r2SCAN+rVV10 predicts that the reaction PH3(g) → PH2* + H* (dissociative adsorption; PH2 goes to the Al atom and H to the As atom) at two bonded surface atoms (bare Al and bare As) on clean AlAs(110) (1.36 nm² cell) has a d(P–Al) at the TS (bond formed) of 2.38 Å, a d(H–As) at the TS (bond formed) of 1.74 Å, a TS bond length of the P–H bond that is cleaved of 1.84 Å and a lower limit of the transition-state imaginary frequency of 843 cm-1.